r²SCAN+rVV10 predicts that initially bare Si(111)-(2×2) adatom–rest-atom surface after adsorption of 3.9 HCl per nm² (surface area of 1.53 nm² per cell) (remark: a rebuilt layer, which a real surface needn't reach; from a provisional projection) has a mean ICOHP per H-Si bond, added H with 1 Si neighbors of -6.18 eV and a mean H-Si bond order (ICOBI) for added H bonded to 1 Si of 0.94.